Mn2RhIr in I4/mmm by r2SCAN meta-GGA → bulk modulus 198 GPa
Y5P4O in I4 by r2SCAN meta-GGA → volume 21.4 Å³/atom